Simulation summary

Task: estimate the harmonic transition-state theory on RPBE//rev-vdW-DF2 result for the reaction RhCl(PF3)2* → RhCl(PF3)* + PF3* on Rh(211) precovered with 7.3 CO per nm² (1.78 nm² cell) (remark: it may split as it lands; may be too fast, as any rise to the separated fragments isn't counted).
Answer: log10 of the forward rate constant in s⁻¹ (200 °C) 10.0, log10 of the forward rate constant in s⁻¹ (300 °C) 10.4 and log10 of the forward rate constant in s⁻¹ (400 °C) 10.7

Task: estimate the HSE06 result for a substitutional Mg impurity next to a substitutional O impurity in C (space group Fd-3m, cubic) (defect charge +2, total spin 1, approximate point group C3v) (remark: such values missed their lab check; not corrected for spin contamination).
Answer: zero-field splitting D (spin-spin part only) 2294 MHz and size of the zero-field splitting E (spin-spin part only) 0.00 MHz

Task: estimate the DD-PBE0 on HSE06 geometries result for In on Hf's site next to S on O's site in monoclinic HfO2 (space group P21/c) (charge 0, spin 1/2, on the O site with 3 Hf at a mean 2.08 Å, about C1 symmetry, nucleus: Hf with 7 O at 2.07 to 2.24 Å and 1 S at 2.82 Å, 2.82 Å from the atom with the most spin) (remark: this charge is never the stable one).
Answer: net spin on the atom (in its Voronoi cell) -0.009 electrons

Q: What does LC-ωPBE-D3(BJ)/SMD//B3LYP-D4 give for the oxidation of the Si–Ge bond in SiH(GeH3)(OH)-GeH3 (a cluster model of SiGe) by aqueous H2O2 in the presence of F⁻ (stepwise oxidation by 1 molar preassociated etchant with 3 added explicit waters) (remark: this method missed its lab check; ωB97M-V's barriers for Ge and SiGe are far above those from measured etch rates)?
A: The Gibbs energy barrier at 25 °C (largest rise from the reactants or any minimum reached first) is 88.3 kJ/mol and the log10 of the Eyring rate per bond in s⁻¹ (25 °C, 1 mol/L of preassociated etchant) is -2.7.

Task: estimate the DD-r2SCAN result for a Cr dopant on a La site in hexagonal La2O3 (spin state with total moment 2 μB for defect charge +1 and 3 μB for defect charge 0) (remark: from an extrapolated curve; such barriers missed their lab check, and real ones can be far lower).
Answer: classical capture barrier from the configuration-coordinate curves (electron capture at charge +1) 0.24 eV

Task: estimate the r2SCAN result for interstitial Pd diffusion in MoN (space group Pnma, orthorhombic) (lattice constants b < c < a) (remark: not checked against measurements; the perfect host can distort, which makes this less sure).
Answer: migration barrier (along [010]) 2.20 eV, migration barrier (in all three dimensions) 2.54 eV, solution energy at the highest saddle (against bulk Pd) 10.29 eV, energy of the true interstitial above the lowest form, where it takes a host atom's site 0.95 eV and migration barrier as a true interstitial, never resting on a host atom's site 1.59 eV

Q: What does r2SCAN+rVV10 on rev-vdW-DF2 geometries give for an ordered monolayer of the thiol C8H18S (R-SH → RS* + ½ H2, R = octyl) on bare (100) surface of TiN (remark: not checked against measurements; a small difference, which magnifies errors)?
A: The reaction energy per added molecule (on going from 3.20 to 3.74 per nm², negative if favourable) is -1.5 eV.

Q: What does HSE06 on r2SCAN geometries give for a Zn atom (bonded to 5 O at 1.96 to 2.30 Å) in amorphous gallium-zinc oxide (1:2 Ga:Zn) (sample 3, generated by quenching, no defect introduced) (remark: such values missed their lab check; a learned potential made the glass)?
A: The quadrupole coupling C_Q of ⁶⁷Zn is 20.1 MHz.